First-principles data

Sr₃B₂O₆ (R3̄c) by MS1 => E_form -2.98 eV per atom
LiAg₉ (P4/m) by SevenNet-0 (machine-learned potential) (remark: without LO-TO splitting) => top zone-centre optical mode 272 cm^-1
AlOs₄ (I4/m) by PET-OMat-S (machine-learned potential) => G_VRH 92.34 GPa, E_Hill 250.0 GPa, elastic stiffness coefficient c11 388.1 GPa, elastic stiffness coefficient c12 246.2 GPa, elastic stiffness coefficient c13 215.6 GPa, elastic stiffness coefficient c33 431.1 GPa
Al₂GaIn₃Sb₅P (Cm) by r2SCAN meta-GGA => hole effective mass (harmonic mean over directions) 0.115 m0, median optical transition energy E_med 3.464 eV
Ni3InSn2 (P6/mmm) by DFT (PBEsol) => density of states within about 0.2 eV of the Fermi energy 0.355 states/eV per atom, G_VRH 58.70 GPa, E_Hill 152.6 GPa, elastic stiffness coefficient c11 200.6 GPa, elastic stiffness coefficient c12 99.27 GPa, elastic stiffness coefficient c13 74.35 GPa
Ga₂InN₂Sb (P3m1) by DFT-LDA => cell volume per atom 17.6 Å³ per atom
FePd5 (Cmmm) by PBEsol+DMFT => largest long-lived d-shell local moment in the paramagnetic state 3.043 μB, largest instantaneous d-electron local moment 3.144 μB
bismuth oxyselenide (Bi₂O₂Se) (I4/mmm), strained +1.5% in shear between [001] and [100] by HISS+SOC => calculated minimum direct energy gap 1.770 eV
Ga₂Y₂Sc₃N₇ (R3m), (0001) plane strained biaxially by -1.2% by DFT (PBEsol) => hole effective mass (harmonic mean over directions) 0.616 m0, strain energy per atom 4.886 meV/atom, average in-plane stress (σ_xx + σ_yy)/2 (tensile > 0) -5.566 GPa
CuInS2 (Fdd2), I-4 order by WC (remark: doubtful: it includes the strain energy of another functional's geometry) => total energy with respect to the I4̄2d-ordered phase -0.002 meV/atom
mercury selenide (HgSe) (P3₂21), +2.4% strain along the [11̄00] axis, no transverse cell relaxation by HSE06 hybrid DFT => mean distance to the closest neighbouring atom 2.489 Å, shortest bond length from Hg to its first coordination sphere 2.489 Å, maximum first-shell Hg–neighbour separation r_max 2.491 Å
SnCr₂CoO₆ (R3) by SevenNet-0 (machine-learned potential) => cell volume per atom 11.0 Å³ per atom